Computed values

Crystal; Space group; Case; Method; Remark; Result
Ru; Fm-3m; under a constant hydrostatic pressure of 8 GPa, in shear on (111) along [11-2], other stresses relaxed, stress and strain counted from the hydrostatic state; DFT (r2SCAN); -; minimum acoustic wave modulus ρv_min² (7% shear strain) 139.2 GPa
Mo5Si3; I4/mcm; W5Si3-type structure, in tension along [110], other stresses relaxed; DFT (r2SCAN); -; minimum eigenvalue of the acoustic tensor at 10% tensile strain 43.1 GPa
indium phosphide; P6_3mc, #186; wurtzite structure, in tension along [0001], other stresses relaxed; DFT (r2SCAN); -; minimum eigenvalue of the acoustic tensor at 15% tensile strain 15.3 GPa
antimony(III) telluride; R-3m, #166; tetradymite structure, in tension along [10-10], other stresses relaxed; r2SCAN+rVV10; -; minimum eigenvalue of the acoustic tensor at 5% tensile strain 10.7 GPa
tungsten carbide; P-6m2, #187; WC-type structure, under a constant hydrostatic pressure of 8 GPa, in tension along [2-1-10], other stresses relaxed, stress and strain counted from the hydrostatic state; DFT (r2SCAN); -; minimum eigenvalue of the acoustic tensor at 20% tensile strain 46.5 GPa
gallium(III) oxide; R-3c, #167; corundum-type structure, in shear on (0001) along [-1100], other stresses relaxed; DFT (r2SCAN); -; minimum acoustic wave modulus ρv_min² (14% shear strain) 41.1 GPa
niobium trialuminide; I4/mmm, #139; D022 structure, in tension along [001], other stresses relaxed; DFT (r2SCAN); past the first instability in r2SCAN; "minimum eigenvalue of the acoustic tensor at 17.5% tensile strain 28.9 GPa; minimum eigenvalue of the acoustic tensor at 20% tensile strain -47.4 GPa"
HfSi2; Cmcm; C49 structure, axes c < a < b, in tension along [010], other stresses relaxed; DFT (r2SCAN); -; minimum eigenvalue of the acoustic tensor at 17.5% tensile strain 22.3 GPa
BAs; F-43m; under a constant hydrostatic pressure of 8 GPa, in shear on (111) along [11-2], other stresses relaxed, stress and strain counted from the hydrostatic state; DFT (r2SCAN); -; minimum acoustic wave modulus ρv_min² (35% shear strain) 8.0 GPa
cadmium sulphide; P6_3mc, #186; wurtzite structure, in shear on (0001) along [1-100], other stresses relaxed; DFT (r2SCAN); -; minimum acoustic wave modulus ρv_min² (24.5% shear strain) 3.2 GPa
platinum dialuminide; Fm-3m, #225; fluorite-type structure, in shear on (111) along [1-10], other stresses relaxed; DFT (r2SCAN); -; "minimum acoustic wave modulus ρv_min² (7% shear strain) 15.9 GPa; minimum acoustic wave modulus ρv_min² (8.8% shear strain) 9.5 GPa"
titanium disilicide; P6_222, #180; C40 structure, in tension along [0001], other stresses relaxed; DFT (r2SCAN); past the first instability in r2SCAN; "minimum eigenvalue of the acoustic tensor at 12.5% tensile strain 55.9 GPa; minimum eigenvalue of the acoustic tensor at 15% tensile strain 47.2 GPa; minimum eigenvalue of the acoustic tensor at 17.5% tensile strain 23.6 GPa"
RuSi; Pm-3m; in compression along [111], other stresses relaxed; DFT (r2SCAN); -; "lowest elastic wave modulus when strained 8% in compression 99.3 GPa; lowest elastic wave modulus when strained 10% in compression 94.4 GPa"
aluminum phosphide; F-43m, #216; in shear on (111) along [-1-12], other stresses relaxed; DFT (r2SCAN); -; minimum acoustic wave modulus ρv_min² (21% shear strain) 8.1 GPa
rhodium metal; Fm-3m, #225; in uniaxial strain normal to (110), lateral lattice held; DFT (r2SCAN); run without spin, though a magnetic state lies lower at the highest stress; "minimum eigenvalue of the acoustic tensor at 6% tensile strain 72.1 GPa; minimum eigenvalue of the acoustic tensor at 9% tensile strain 32.8 GPa"
zirconium disilicide; Cmcm, #63; C49 structure, axes c < a < b, in tension along [100], other stresses relaxed; DFT (r2SCAN); past the first instability in r2SCAN; "minimum eigenvalue of the acoustic tensor at 10% tensile strain 45.9 GPa; minimum eigenvalue of the acoustic tensor at 12.5% tensile strain 46.3 GPa; minimum eigenvalue of the acoustic tensor at 20% tensile strain -11.5 GPa"